Calculated properties

Formula & Space group & Case & Theory & Remark & Result \\
\hline
a Si dangling bond (backed by two Si and one O) near the interface of Hf0.5Zr0.5O2/SiO2 on Si(001) & - & 0.6 Å into the Si from interface 1, the upper (001) face of Si against SiO2 & TASK & one site in one model; one charge is only metastable; the same calculation in HSE06 failed its lab check & (0/-1) charge transition level above the Si VBM 1.28 eV \\
zinc-blende InAs & F-43m & Mo on In's site, with the pure elements as reservoirs & r2SCAN+rVV10 with HSE06 band edges & not checked against measurements & formation energy with the Fermi level at midgap 1.94 eV; stable charge state q at midgap EF 1 e \\
aluminum nitride & - & interstitial silver & DD-RSH-CAM & a lower state may be missing; this method missed its lab check on levels & photoluminescence linewidth at 300 K for recombination of a conduction-band electron with the defect in charge state +2 0.61 eV \\
rutile SnO2 & P42/mnm & interstitial Cl & r2SCAN & - & dNN(Cl–O) at q = +3 1.68 angstrom; dNN(Cl–O) at q = 0 2.18 angstrom; dNN(Cl–O) at q = -1 2.47 angstrom \\
amorphous Si:H at 10 at.% H concentration (cell composition H₁₂Si₁₀₈) & - & reaction Si-Si + HF → Si-F + H-Si of one molecule with one Si-Si bond, at one 2.43 Å bond picked for a low product, with the attacked Si bonded to 4 Si, and the leaving Si to 4 Si at angles of 62°, 91° and 119° to the bond & r2SCAN+rVV10 & barely checked against measurements; a learned potential made the glass; other bonds change too; some cells of the glass have a lower form; probably about 0.2 eV too low, to judge by coupled cluster on molecules; the highest of 2 saddles & reaction barrier measured from the free molecule and the empty glass 0.22 eV \\
post-reaction complex for the gas-phase ligand metathesis TiBr₄ + AlH₃ → TiHBr₃ + AlH₂Br & - & spin multiplicity 1 & ωB97X-D3(BJ) & - & MBO(Br–Al) for the additional bond between reactants 1 and 2 0.70; sum of Hirshfeld atomic charges Σq over the fragment from reactant 1 -0.07 e \\
gallium nitride & - & gallium vacancy defect, net magnetization 2 μB (q = -1), 1 μB (q = -2) & r2SCAN & such energies were too low in their lab check & vertical PL energy, conduction band electron captured by the defect at q = -1 0.66 eV; Franck-Condon photoionization energy for electron release from charge -2 1.33 eV; vertical transition energy for radiative hole capture, initial charge state -2 1.04 eV; optical ionization energy (vertical) for hole detrapping from charge -1 1.70 eV \\
a free-standing (10-10) film of 12 cation layers cut from α (corundum, R-3c) Al2O3 & - & indexed on a 4.8 × 4.8 × 13.0 Å cell, with 2 × (O added as a peroxide) on each face per 62 Å² cell & PBEsol on r2SCAN+rVV10 geometries & not checked against measurements & surface energy per unit area (mean of both faces, relative to the crystal and free O2 at 0 K) 2.1 J/m^2; total energy referenced to the bulk alpha phase (corundum structure, R-3c) and isolated O₂ molecules (T = 0 K) 338.5 meV per cation; adsorption energy per O atom as peroxide, relative to the bare film and O₂ (negative if favorable) -0.348 eV; unsigned vacuum potential jump ΔV_vac between opposite faces 0.00 eV \\
Ba_i in amorphous Si₃N₄ & - & charge state +2, EF at midgap, averaged over the lowest-energy site of each cell & r2SCAN & not checked against measurements; a learned potential made the glass; the guest binds to a flaw of the glass in some cells & formation energy with μ_Ba = E(bulk Ba) -0.74 eV; formation energy with μ_Ba set to the energy of an isolated Ba atom -2.75 eV \\
C & Fd-3m & interstitial H & r2SCAN & - & hydrogen Bader net charge at a total defect charge of +1 0.02 e; hydrogen Bader net charge at a total defect charge of 0 0.10 e; hydrogen Bader net charge at a total defect charge of -1 0.24 e \\
magnesium oxide & - & phosphorus atom occupying an oxygen lattice site, net magnetization 1 μB (q = +2), 2 μB (q = +1) & r2SCAN & one charge is never the lowest (negative U); a lower electronic state was found; such energies were too low in their lab check & vertical PL energy, conduction band electron captured by the defect at q = +2 1.59 eV; optical ionization energy (vertical) for hole detrapping from charge +2 4.10 eV \\
Al₀.₆₇Sc₀.₃₃N:Mg,Hf (8.33 and 8.33 cat%, respectively), layered hexagonal structure with the layers fixed flat & - & stress-free, Al₂₄Sc₁₆Hf₄Mg₄N₄₈ SQS supercell, one configuration & LDA & not checked against measurements & lattice parameter a 3.463 angstrom; lattice parameter c 4.301 angstrom \\
adsorbed CH₃CH₂CH₂ on Ni/Si-terminated NiSi(111) & - & - & rev-vdW-DF2 & - & net atoms-in-molecules (AIM) charge of the adsorbate -0.61 e; Δφ on adsorption at 1.16 nm² per adsorbate -0.28 eV; ω_max of the adsorbate (harmonic) 3007 cm^-1 \\
freestanding (-111)-oriented monoclinic HfO₂ (P21/c) thin film with a thickness of 6 cation layers & - & bare, doped with 1 Ta for Hf and 1 N for O per 44 Å² cell, dopants in the outermost cation layer & one-shot HSE06 on r2SCAN+rVV10 orbitals and geometries & not checked against measurements & solution energy (taking up monoclinic TaON and giving off monoclinic HfO2) 0.065 eV per Ta \\
cubic titanium carbide & Fm-3m, cubic & cleavage fracture on (100) planes, titanium and carbon in the top layer of each fracture surface, split between planes spaced 2.16 Å apart & r2SCAN & - & rigid decohesion energy at an opening of 0.15 Å 0.177 J/m^2; rigid decohesion energy at an opening of 0.3 Å 0.567 J/m^2; rigid decohesion energy at an opening of 0.45 Å 1.033 J/m^2; rigid decohesion energy at an opening of 0.6 Å 1.499 J/m^2; rigid decohesion energy at an opening of 0.8 Å 2.053 J/m^2; rigid decohesion energy at an opening of 1.05 Å 2.599 J/m^2 \\
SiF adlayer on the W(110) surface & - & lateral cell area: 1.14 nm² & rev-vdW-DF2 & - & adlayer energy of formation normalized per adsorbate, 0.9 adsorbates per nm², reference gases HF, SiH₄ and H₂ -2.79 eV; adlayer energy of formation normalized per adsorbate, 2.6 adsorbates per nm², reference gases HF, SiH₄ and H₂ -2.84 eV; adlayer energy of formation normalized per adsorbate, 5.3 adsorbates per nm², reference gases HF, SiH₄ and H₂ -2.80 eV; adlayer energy of formation normalized per adsorbate, 7.9 adsorbates per nm², reference gases HF, SiH₄ and H₂ -2.72 eV; adlayer energy of formation normalized per adsorbate, 8.8 adsorbates per nm², reference gases HF, SiH₄ and H₂ -2.66 eV; adlayer energy of formation normalized per adsorbate, 10.5 adsorbates per nm², reference gases HF, SiH₄ and H₂ -2.56 eV \\
gas-phase reaction SiF3(OMe) → SiF3 + OMe & - & - & r2SCAN-D4//PBE0-D3(BJ) & not checked against measurements & enthalpy of bond dissociation at 298 K 488.2 kJ mol⁻¹ \\
amorphous Ta₂O₅ with 4.7 OH/nm² & - & reaction O-H* + Hf(NMe2)4 → O-Hf(NMe2)3* + HNMe2 (Hf(NMe2)4 = tetrakis(dimethylamido)hafnium) at a full inhibitor layer of butanethiol (bound by BuSH + OH* → C4H9S* + H2O; 3.1 per nm²), less one molecule per cell,, at a gas pressure of 10 Pa, in a 1.27 nm² simulation cell & transition-state theory on HSE06-D3(BJ)//r2SCAN+rVV10 & not checked against measurements; an upper limit; one patch of a glass that a learned potential made; other bonds change too; the slab has a lower form; with estimated vibrations & Arrhenius desorption energy E_des of the gaseous product, T = 250 °C 1.46 eV; common logarithm of k_des in s⁻¹ for the volatile product at 250 °C 4.2 \\
gas-phase reaction SnH → Sn + H & - & - & PBE0-D3(BJ) & spin-orbit coupling is treated only roughly & enthalpy of bond dissociation at 298 K 229.0 kJ mol⁻¹; ΔS of reaction at T = 298 K and p = 1 bar 70 J/(mol K) \\
low-cristobalite SiO₂(101) with 4.9 single silanol groups per square nanometre & - & reaction O-Sn(NMe2)3* + O3 → O-Sn(NMe2)2(NMeCH2-OOOH)* (oxidant's insertion; following O-H* + Sn(NMe2)4 → O-Sn(NMe2)3* + HNMe2; the grafted Sn is bonded to one O of the surface), lateral cell area of 1.63 nm² & HSE06-D3(BJ)//r2SCAN+rVV10 & not checked against measurements & reaction energy from separated reactants to product -2.43 eV; E_rxn at the most stable site found (product vs. separated reactants) -2.70 eV \\
amorphous InGaZnO4 (cooled at 3 K/ps) & - & O atom (bonded to 1 In, 2 Ga and 1 Zn; 2.73 Å from the defect) at an O vacancy (charge +2; the missing O was bonded to 2 Ga and 1 Zn; nearest metals Ga at 1.9 Å, Ga at 2.0 Å, Zn at 2.7 Å, Zn at 2.8 Å and Zn at 3.2 Å) & r2SCAN & not checked against measurements; a learned potential made the glass; without the cell's charged background, about 0.2 eV higher per unit of positive charge; with the core hole its sign may differ & O 1s BE shift (initial state only) vs. mean O BE of the defect-free film 0.54 eV; O 1s binding energy shift without final-state effects, relative to the same atom in the absence of the defect 0.55 eV \\
orthorhombic Ni₂GeP & Pbcm, orthorhombic & r2SCAN-relaxed structure, c < b < a & r2SCAN & - & vF (Fermi-surface average) 6.26 ×10⁵ m/s \\
gas-phase reaction ZnF2 + H2S → ZnF(SH) + HF & - & - & r2SCAN-D4//PBE0-D3(BJ) & not checked against measurements & reaction enthalpy ΔHr at T = 298 K -32.6 kJ mol⁻¹ \\
amorphous In-Ga oxide (In:Ga = 2:1) & - & Ga atom (neighbours O at 1.84, 1.85, 1.85 and 1.95 Å; nearest metal In at 3.13 Å), defect-free, quenched sample 2 & HSE06 ΔSCF on r2SCAN geometries & not checked against measurements; a learned potential made the glass & Ga 2p BE shift vs. mean Ga BE of the defect-free film 0.06 eV \\